Simulation summary

compound  case  functional  product-state bond length of the newly formed Te–Ga bond [Å]  product-state bond length of the newly formed C–As bond [Å]
clean GaAs(110)  reaction Te(C2H5)2(g) → TeC2H5* + C2H5* (dissociative adsorption; TeC2H5 goes to the Ga atom and C2H5 to the As atom) at two bonded surface atoms (bare Ga and bare As), 1.35 nm² cell  r²SCAN+rVV10  2.58  1.99